Simulation summary

With r2SCAN+rVV10, we obtain for the reaction GaCl2* → GaCl* + Cl* (decomposition of an adsorbed fragment; the group's Cl moves to a surface In atom that is three or more bonds from its site, and its Ga atom bonds to a surface N atom that is two bonds from its site) at two bonded surface atoms (In-H and N-GaCl2) on otherwise clean InN(10-10) surface (surface cell area 1.61 nm²) (remark: the surface rearranged as it relaxed) a net charge of the reacting In atom from Bader analysis of the transition state of 1.45 e, a net charge of the reacting N atom from Bader analysis of the transition state of -1.47 e, a net charge of the reacting Ga atom from Bader analysis of the transition state of 1.40 e and a net charge of the reacting Cl atom from Bader analysis of the transition state of -0.65 e.